Simulation summary

At the MACE-MPA-0 (machine-learned potential) level, Fe$_{5}$B$_{2}$Ge (space group I4/mcm) shows a single-crystal elastic constant C44 of 117.0 GPa, a highest Γ-point phonon frequency of the simulation cell of 569.3 cm^-1, a Poisson's ratio (Voigt–Reuss–Hill average) of 0.278, a polycrystalline P-wave velocity of 6.518 km s⁻¹, an aggregate shear-wave velocity V$_{S}$ of 3.616 km s⁻¹ and a θ$_{D}$ from elastic constants of 555.2 K.

According to SevenNet-0 (machine-learned potential), Mg$_{2}$Ir$_{3}$Sb (magnesium iridium antimonide) (space group P-3m1) has a single-crystal elastic constant C44 of 29.94 GPa, a Poisson's ratio (Voigt–Reuss–Hill average) of 0.402, a polycrystalline P-wave velocity of 4.200 km s⁻¹, an aggregate shear-wave velocity V$_{S}$ of 1.703 km s⁻¹ and a θ$_{D}$ from elastic constants of 227.8 K.

According to SevenNet-l3i5 (machine-learned potential), La$_{4}$PS$_{3}$ (space group I4/mmm) has a single-crystal elastic constant C44 of 19.76 GPa, a highest Γ-point phonon frequency of the simulation cell of 262.4 cm^-1, a Poisson's ratio (Voigt–Reuss–Hill average) of 0.313, a polycrystalline P-wave velocity of 4.765 km s⁻¹, an aggregate shear-wave velocity V$_{S}$ of 2.488 km s⁻¹ and a θ$_{D}$ from elastic constants of 279.6 K.

According to SevenNet-0 (machine-learned potential), intermetallic Ca$_{3}$Ni$_{8}$In (space group R3m) has a single-crystal elastic constant C44 of 33.49 GPa and a Poisson's ratio (Voigt–Reuss–Hill average) of 0.350.

At the PET-MAD-S 1.6 (machine-learned potential) level, Zr$_{3}$Se$_{2}$ (zirconium selenide) (space group I4/mmm) shows a single-crystal elastic constant C44 of 29.79 GPa, a Poisson's ratio (Voigt–Reuss–Hill average) of 0.262, a polycrystalline P-wave velocity of 4.488 km s⁻¹, an aggregate shear-wave velocity V$_{S}$ of 2.550 km s⁻¹ and a θ$_{D}$ from elastic constants of 300.7 K.

According to SevenNet-0 (machine-learned potential), BaRh2GaAs (space group I4mm) has a single-crystal elastic constant C44 of 22.97 GPa, a Poisson's ratio (Voigt–Reuss–Hill average) of 0.344, a polycrystalline P-wave velocity of 3.206 km s⁻¹, an aggregate shear-wave velocity V$_{S}$ of 1.563 km s⁻¹ and a θ$_{D}$ from elastic constants of 188.0 K.

At the DFT (PBEsol) level, SnGeC$_{4}$Si$_{2}$ (space group I-4) shows a single-crystal elastic constant C44 of 188.5 GPa, a mixing energy relative to SnGe$_{5}$Si$_{2}$ and SnC$_{5}$Si$_{2}$ in the I-4 structure of -210.9 meV per atom, a Poisson's ratio (Voigt–Reuss–Hill average) of 0.196, an empirically estimated Vickers hardness of 21.89 GPa, a polycrystalline P-wave velocity of 8.652 km s⁻¹ and an aggregate shear-wave velocity V$_{S}$ of 5.321 km s⁻¹.

At the MACE-MPA-0 (machine-learned potential) level, intermetallic BaSr$_{2}$Zn (space group P4/mmm) shows a single-crystal elastic constant C44 of 10.52 GPa, a Poisson's ratio (Voigt–Reuss–Hill average) of 0.255, a polycrystalline P-wave velocity of 2.943 km s⁻¹, an aggregate shear-wave velocity V$_{S}$ of 1.688 km s⁻¹ and a θ$_{D}$ from elastic constants of 159.1 K.

At the MACE-MPA-0 (machine-learned potential) level, LiNbSe$_{3}$ (lithium niobium selenide) (space group R-3) shows a single-crystal elastic constant C44 of 13.10 GPa, a highest Γ-point phonon frequency of the simulation cell of 298.9 cm^-1, a Poisson's ratio (Voigt–Reuss–Hill average) of 0.280, a polycrystalline P-wave velocity of 2.807 km s⁻¹, an aggregate shear-wave velocity V$_{S}$ of 1.552 km s⁻¹ and a θ$_{D}$ from elastic constants of 182.2 K.

At the PET-OMat-S (machine-learned potential) level, intermetallic CoAu$_{2}$AgIn (space group P3m1) shows a single-crystal elastic constant C44 of 24.08 GPa, a Poisson's ratio (Voigt–Reuss–Hill average) of 0.418, a polycrystalline P-wave velocity of 3.064 km s⁻¹, an aggregate shear-wave velocity V$_{S}$ of 1.150 km s⁻¹ and a θ$_{D}$ from elastic constants of 145.4 K.

At the MACE-MPA-0 (machine-learned potential) level, Mg3La3Au2In (space group P-62m) shows a single-crystal elastic constant C44 of 33.18 GPa, a Poisson's ratio (Voigt–Reuss–Hill average) of 0.326, a polycrystalline P-wave velocity of 3.466 km s⁻¹, an aggregate shear-wave velocity V$_{S}$ of 1.761 km s⁻¹ and a θ$_{D}$ from elastic constants of 197.5 K.

According to PET-MAD-S 1.6+D3(BJ) (machine-learned potential), HgCd$_{3}$S$_{2}$Se$_{2}$ (space group R3m) has a single-crystal elastic constant C44 of 10.99 GPa, a Poisson's ratio (Voigt–Reuss–Hill average) of 0.388, a polycrystalline P-wave velocity of 3.494 km s⁻¹, an aggregate shear-wave velocity V$_{S}$ of 1.496 km s⁻¹ and a θ$_{D}$ from elastic constants of 168.2 K.

According to PET-MAD-S 1.6 (machine-learned potential), Nb3Ru4Cu (space group I4/mmm) has a single-crystal elastic constant C44 of 80.24 GPa, a Poisson's ratio (Voigt–Reuss–Hill average) of 0.309, a polycrystalline P-wave velocity of 5.535 km s⁻¹, an aggregate shear-wave velocity V$_{S}$ of 2.910 km s⁻¹ and a θ$_{D}$ from elastic constants of 391.6 K.

At the SevenNet-l3i5 (machine-learned potential) level, intermetallic Hf$_{2}$Mn$_{3}$Ga (space group P6$_{3}$/mmc) shows a single-crystal elastic constant C44 of 16.84 GPa, a Poisson's ratio (Voigt–Reuss–Hill average) of 0.410, a polycrystalline P-wave velocity of 4.221 km s⁻¹, an aggregate shear-wave velocity V$_{S}$ of 1.649 km s⁻¹ and a θ$_{D}$ from elastic constants of 227.1 K.

According to DFT (PBEsol), intermetallic K$_{3}$Na$_{3}$Bi$_{2}$ (space group P3m1) has a single-crystal elastic constant C44 of 6.38 GPa, a Poisson's ratio (Voigt–Reuss–Hill average) of 0.261, a polycrystalline P-wave velocity of 2.729 km s⁻¹, an aggregate shear-wave velocity V$_{S}$ of 1.552 km s⁻¹ and a θ$_{D}$ from elastic constants of 154.4 K.

According to PET-OMat-S (machine-learned potential), Sr$_{5}$SSe$_{4}$ (space group I4/mmm) has a single-crystal elastic constant C44 of 22.21 GPa, a Poisson's ratio (Voigt–Reuss–Hill average) of 0.221, a polycrystalline P-wave velocity of 4.277 km s⁻¹, an aggregate shear-wave velocity V$_{S}$ of 2.559 km s⁻¹ and a θ$_{D}$ from elastic constants of 269.5 K.

At the MACE-MPA-0 (machine-learned potential) level, intermetallic NbPt$_{2}$ (space group I4/mmm) shows a single-crystal elastic constant C44 of 92.91 GPa and a Poisson's ratio (Voigt–Reuss–Hill average) of 0.409.

According to MACE-MPA-0 (machine-learned potential), CaNiRuGe$_{2}$ (calcium nickel ruthenium germanide) (space group I-4m2) has a single-crystal elastic constant C44 of 46.37 GPa, a Poisson's ratio (Voigt–Reuss–Hill average) of 0.297, a polycrystalline P-wave velocity of 4.740 km s⁻¹, an aggregate shear-wave velocity V$_{S}$ of 2.547 km s⁻¹ and a θ$_{D}$ from elastic constants of 325.7 K.

At the GFN1-xTB (tight binding) level, GaAl3P3Sb (space group R3m) shows a single-crystal elastic constant C44 of 25.73 GPa, a Poisson's ratio (Voigt–Reuss–Hill average) of 0.315 and an empirically estimated Vickers hardness of 4.523 GPa.

At the DFT (r2SCAN) level, melilite-type CuSr$_{2}$Si$_{2}$O$_{7}$ shows a single-crystal elastic constant C44 of 36.39 GPa, a maximum local spin moment of 0.708 Bohr magnetons, a Poisson's ratio (Voigt–Reuss–Hill average) of 0.303, a polycrystalline P-wave velocity of 6.188 km s⁻¹, an aggregate shear-wave velocity V$_{S}$ of 3.288 km s⁻¹ and a θ$_{D}$ from elastic constants of 455.1 K.

According to PET-OMat-S (machine-learned potential), intermetallic MnCo$_{3}$Al$_{2}$ (space group P4/mmm) has a single-crystal elastic constant C44 of 134.1 GPa, a Poisson's ratio (Voigt–Reuss–Hill average) of 0.265, a polycrystalline P-wave velocity of 6.737 km s⁻¹, an aggregate shear-wave velocity V$_{S}$ of 3.811 km s⁻¹ and a θ$_{D}$ from elastic constants of 557.4 K.

According to PET-OMAD-S (machine-learned potential), Ga$_{7}$N$_{3}$SbAs$_{3}$ (space group R3) has a single-crystal elastic constant C44 of 42.50 GPa, a highest Γ-point phonon frequency of the simulation cell of 533.5 cm^-1, a mixing energy relative to Ga$_{7}$N$_{3}$As$_{4}$ and Ga$_{7}$N$_{3}$Sb$_{4}$ in the R3 structure of 12.17 meV per atom, a Poisson's ratio (Voigt–Reuss–Hill average) of 0.269, an empirically estimated Vickers hardness of 7.687 GPa and a polycrystalline P-wave velocity of 5.207 km s⁻¹.

At the PET-OMat-S (machine-learned potential) level, Al$_{3}$InN$_{2}$As$_{2}$ (space group P3m1) shows a single-crystal elastic constant C44 of 39.57 GPa, a Poisson's ratio (Voigt–Reuss–Hill average) of 0.310, an empirically estimated Vickers hardness of 5.829 GPa, a polycrystalline P-wave velocity of 5.703 km s⁻¹, an aggregate shear-wave velocity V$_{S}$ of 2.993 km s⁻¹ and a θ$_{D}$ from elastic constants of 380.3 K.

At the PET-OMAD-S (machine-learned potential) level, intermetallic BaMgGa$_{3}$ (space group I-4m2) shows a single-crystal elastic constant C44 of 35.46 GPa, a Poisson's ratio (Voigt–Reuss–Hill average) of 0.237, a polycrystalline P-wave velocity of 3.830 km s⁻¹, an aggregate shear-wave velocity V$_{S}$ of 2.249 km s⁻¹ and a θ$_{D}$ from elastic constants of 260.8 K.

According to DFT (r2SCAN), Cs$_{2}$PdH$_{4}$ (cesium palladium hydride) (space group I4/mmm) has a single-crystal elastic constant C44 of 5.57 GPa, a Poisson's ratio (Voigt–Reuss–Hill average) of 0.324, a polycrystalline P-wave velocity of 2.293 km s⁻¹, an aggregate shear-wave velocity V$_{S}$ of 1.171 km s⁻¹ and a θ$_{D}$ from elastic constants of 133.9 K.

At the PET-MAD-S 1.6 (machine-learned potential) level, Y4Ir2Pd (space group R-3m) shows a single-crystal elastic constant C44 of 45.30 GPa, a Poisson's ratio (Voigt–Reuss–Hill average) of 0.342, a polycrystalline P-wave velocity of 3.703 km s⁻¹, an aggregate shear-wave velocity V$_{S}$ of 1.816 km s⁻¹ and a θ$_{D}$ from elastic constants of 213.9 K.

According to PET-OMat-S (machine-learned potential), Ga$_{4}$AlP$_{5}$ (gallium aluminum phosphide) (space group R3m) has a single-crystal elastic constant C44 of 44.06 GPa, a Poisson's ratio (Voigt–Reuss–Hill average) of 0.234, an empirically estimated Vickers hardness of 7.451 GPa, a polycrystalline P-wave velocity of 6.227 km s⁻¹, an aggregate shear-wave velocity V$_{S}$ of 3.668 km s⁻¹ and a θ$_{D}$ from elastic constants of 439.6 K.

At the SevenNet-0 (machine-learned potential) level, Hf$_{5}$ZrVN$_{7}$ (hafnium zirconium vanadium nitride) (space group R3m) (remark: not the ground state) shows a single-crystal elastic constant C44 of 92.35 GPa and a Poisson's ratio (Voigt–Reuss–Hill average) of 0.369.

According to optB88-vdW, Sr$_{2}$Ba$_{2}$P$_{2}$O (space group I4/mmm) has a single-crystal elastic constant C44 of 22.96 GPa, a Poisson's ratio (Voigt–Reuss–Hill average) of 0.242, a polycrystalline P-wave velocity of 4.617 km s⁻¹, an aggregate shear-wave velocity V$_{S}$ of 2.693 km s⁻¹ and a θ$_{D}$ from elastic constants of 290.8 K.

According to PET-OMat-S (machine-learned potential), Sc$_{2}$TeSe (space group P6$_{3}$/mmc) has a single-crystal elastic constant C44 of 58.14 GPa, a Poisson's ratio (Voigt–Reuss–Hill average) of 0.266, a polycrystalline P-wave velocity of 4.785 km s⁻¹, an aggregate shear-wave velocity V$_{S}$ of 2.703 km s⁻¹ and a θ$_{D}$ from elastic constants of 315.8 K.

At the PET-OMat-S (machine-learned potential) level, Mn2AgAl3 (space group P4/mmm) shows a single-crystal elastic constant C44 of 62.45 GPa, a Poisson's ratio (Voigt–Reuss–Hill average) of 0.277, a polycrystalline P-wave velocity of 5.927 km s⁻¹, an aggregate shear-wave velocity V$_{S}$ of 3.294 km s⁻¹ and a θ$_{D}$ from elastic constants of 449.9 K.

At the MACE-MPA-0 (machine-learned potential) level, Ba$_{2}$Sr$_{2}$Au$_{2}$O (barium strontium gold oxide) (space group I4/mmm) shows a single-crystal elastic constant C44 of 5.30 GPa, a highest Γ-point phonon frequency of the simulation cell of 216.1 cm^-1, a Poisson's ratio (Voigt–Reuss–Hill average) of 0.357, a polycrystalline P-wave velocity of 2.603 km s⁻¹, an aggregate shear-wave velocity V$_{S}$ of 1.228 km s⁻¹ and a θ$_{D}$ from elastic constants of 128.2 K.